Simulation summary

When TaAg3Al2 (P63/mmc) is calculated with PET-OMAD-S (machine-learned potential), the lowest zone-centre optic mode frequency (negative when imaginary) is 36.47 cm^-1.
We ran PET-OMat-S+D3(BJ) (machine-learned potential) on orthorhombic LGSe (Ibam) and found that its lowest zone-centre optic mode frequency (negative when imaginary) is 84.57 cm^-1.
When tetragonal Ir1 Ru3 Si5 W1 (P4mm) is calculated with PBEsol, the lowest zone-centre optic mode frequency (negative when imaginary) is 53.87 cm^-1.
We ran PBEsol on tetragonal K1 Sc1 Te4 (P4/nbm) and found that its lowest zone-centre optic mode frequency (negative when imaginary) is 49.86 cm^-1.